Crystal & Symmetry & System & Theory & Remark & Workfunction [eV] \\
\hline
Fe$_{3}$As & #221 & (111) surface, 8.3-Å-thick slab & HSEsol & doubtful & 4.60 \\